At the RPBE//rev-vdW-DF2 level, the reaction C2H4* → 2 CH2* on Al-terminated θ-CuAl2(001) (remark: the surface itself rearranges) shows an intrinsic activation energy of the surface step, from the adsorbed reactant of 1.80 eV and a transition-state energy relative to the gas-phase reactant of 1.12 eV.
At the HSE06 on r2SCAN geometries level, an In atom (neighbours O at 2.17, 2.17, 2.19, 2.24, 2.28 and 2.31 Å; nearest metal Ga at 3.14 Å; 3.12 Å from the defect) at interstitial H (charge +1; as a hydroxyl; nearest metals Ga at 2.3 Å, In at 2.5 Å, In at 2.8 Å, In at 3.1 Å and Zn at 3.2 Å) in amorphous InGaZnO4 (cooled at 3 K/ps) (remark: such values missed their lab check, which had only other elements; a learned potential made the glass) shows a C_Q(¹¹⁵In) of 155 MHz and a quadrupolar asymmetry parameter ηQ of 0.82.
At the PBE0-D3(BJ)//ωB97X-D3(BJ) level, the gas-phase dissociative electron attachment e⁻ + AlMe3(C2H4) → AlMe2(C2H4)⁻ + CH3 (remark: not checked against measurements) shows a 0 K thermochemical threshold energy of 1.35 eV.
According to r2SCAN+rVV10, the band of the bend of SiH bonded to two Cl and Si (the higher in wavenumber of 2 such; one mode per cell) at the reacting site after the step SiH2Cl2(g) → SiHCl2* + H* (at the two atoms of one dimer (bare Si and bare Si)) on clean Si(001)-2×1 (2.4 nm² cell) (remark: the product may have lower forms) has a vibrational frequency in the harmonic approximation of 780 cm^-1.
According to ωB97X-D3(BJ), gaseous YBr2(NH2)⁺ (doublet, cation of: amidodibromoyttrium) has a highest Br Hirshfeld spin population of 0.17 and a Hirshfeld spin population on the NH2 ligand of 0.82.
According to PBEsol on r2SCAN geometries, the coherent (111) twin boundary in iridium in Fm-3m (remark: not checked against measurements) has a planar fault energy of 181 mJ/m².
According to r2SCAN ΔSCF on r2SCAN+rVV10 geometries, an O atom (bonded to H and C, and to Ni of the surface) of intact adsorbed acetic acid on clean (010) face of orthorhombic NiSi (Pnma, shortest axis b) (coverage 0.89 × 10¹⁴ cm⁻²) (remark: its lab check passed, but had no case like this; the thin slab distorts; the surface is metastable, as it has a lower form; at best metastable, as a reacted form is lower) has a binding energy of the O 1s photoemission line (zero at the Fermi level, calibrated using one measured line) of 532.68 eV.
At the r2SCAN+rVV10 level, a free-standing (011) film of 8 cation layers cut from polar orthorhombic (Pca21) Hf0.5Zr0.5O2 (polar axis c, Hf and Zr in alternate planes, with 1 × (O replaced by N on the positive face and H⁺ added on the negative face) per 37 Å² cell) (remark: not checked against measurements) shows an interlayer relaxation between cation layers 1 and 2 relative to the bulk (numbered from the positive polar surface) of -27.8 %, an interlayer relaxation between cation layers 2 and 3 relative to the bulk (numbered from the positive polar surface) of 11.9 %, an interlayer relaxation between cation layers 3 and 4 relative to the bulk (numbered from the positive polar surface) of -3.4 %, an interlayer relaxation between cation layers 4 and 5 relative to the bulk (numbered from the positive polar surface) of 2.8 %, an interlayer relaxation between cation layers 5 and 6 relative to the bulk (numbered from the positive polar surface) of -2.3 % and an interlayer relaxation between cation layers 6 and 7 relative to the bulk (numbered from the positive polar surface) of 4.6 %.
According to transition-state theory on r2SCAN+rVV10, the reaction MoO2Cl2 → MoO2Cl* + Cl* at a full inhibitor layer of butanethiol (bound by BuSH + OH* → C4H9S* + H2O; 3.3 per nm²) on amorphous HfO2 with 6.7 OH/nm² (cell footprint 1.19 nm², gas pressure set to 10 Pa) (remark: not checked against measurements; from a constrained structure, not a true saddle; one patch of a glass that a learned potential made; with estimated vibrations) has a log10 of the pre-exponential factor for the reaction from the adsorbed state in s⁻¹ at 400 °C of 13.2 and a log10 of the first-order rate constant for reaction of the adsorbed species, in s⁻¹, at 400 °C of 9.0.
At the rev-vdW-DF2 level, the reaction SiCl2I* → SiCl2* + I* on Si-terminated ZrSi2(021) (axes c < a < b) (remark: not checked against measurements) shows a reaction energy relative to isolated adsorbed species, without coadsorbate interactions of -0.91 eV.
At the harmonic transition-state theory on r2SCAN+rVV10//rev-vdW-DF2 level, the surface reaction CH2CH_ads → CH2C_ads + H_ads on single-crystal Co(0001) (remark: the same calculation in rev-vdW-DF2 missed its lab check on barriers) shows a log10 kf(200 °C) in s⁻¹ of 9.5, a log10 kf(300 °C) in s⁻¹ of 10.2, a log10 kf(400 °C) in s⁻¹ of 10.7 and a log10 kb (s⁻¹ per site, unit coverages) at 300 °C of 7.8.
At the r²SCAN level, an extra Ca atom in amorphous SiOₓ with x = 1.5 (q = +1, ensemble mean over amorphous models, lowest-energy site in each) (remark: the glass is a bond-switching model) shows a total magnetic moment of 1 μ_B.
According to GGA-PBEsol, Mg-substituted wurtzite BeO (16.7% cation-site substitution) (zero pressure, one Be40Mg8O48 SQS, single-domain state) (remark: not checked against measurements) has a piezo coefficient d33 of 4.3 pm/V, a piezo coefficient d31 of -1.9 pm/V, a piezo coefficient d15 of -1.7 pm/V and a clamped-film piezoelectric coefficient d33,f along c of 3.05 pm/V.
At the transition-state theory on rev-vdW-DF2//r2SCAN+rVV10 level, the reaction SiCl2(g) + H* → SiHCl2* (insertion in a surface bond) at a surface Si atom on H-covered Si(001)-2×1, with one C atom just under the site (surface supercell of 2.36 nm²) (remark: not checked against measurements) shows a log10 of the gas-surface reaction rate in s⁻¹ per free site at a reactant gas pressure of 1 Torr and 400 °C of 0.5, a log10 of the gas-surface reaction rate in s⁻¹ per free site at a reactant gas pressure of 1 Torr and 600 °C of 0.7, a log10 of the gas-surface reaction rate in s⁻¹ per free site at a reactant gas pressure of 1 Torr and 800 °C of 0.9, a log10 of the gas-surface reaction rate in s⁻¹ per free site at a reactant gas pressure of 1 Torr and 1000 °C of 1.1, a log10 k (s⁻¹) for barrier crossing from the adsorbed state, 400 °C of 8.6 and a log10 k (s⁻¹) for barrier crossing from the adsorbed state, 600 °C of 9.5.
According to r²SCAN, the (P_Si–H_i) defect complex in β-trisilicon tetranitride (charge -2, atom: N with 1 H at 1.02 Å and 2 Si at 1.69 Å, 1.0 Å from the defect) has a ground-state Bader charge of N of -2.05 e and a shift in the QTAIM atomic charge of N from its value in the defect-free crystal of 0.26 e.
At the rev-vdW-DF2//r2SCAN+rVV10 level, the etch step *WO + *O → WO2(g) (the W is an adatom, and takes O from the terrace) on W(110) with a terrace O density of 3.5 per nm² (cell area 1.13 nm²) (remark: not checked against measurements) shows an energy barrier of 0.52 eV, an activation energy of the reverse reaction, measured from an intermediate of 0.33 eV and an overall barrier including desorption (largest rise from any state to a later one) of 5.92 eV.